compound  symmetry  case  functional  remark  net magnetization [μB per atom]
CrP2O7  No. 4  -  r²SCAN  -  0.2
Fe2TiHfH2  No. 38  +1.6% biaxial (001) strain at constant perpendicular cell length  GGA-PBE  doubtful  0.1
HfNiO3  No. 161  in the NiTiO3 lattice  GGA-PBEsol  -  0.0
FeNiH4  Cmmm  -  GGA-PBEsol  -  0.4
MnLa3Br3  No. 221  AFM, alternating (001) planes  GGA-PBE  doubtful  0.0
CoFe4  No. 69  uniaxially strained by +3% along [100]  RPBE  -  2.3
AuMnF4  I4/mcm  -  r²SCAN  -  0.7
CuGdAs2  No. 129  -  PW91+U  -  1.8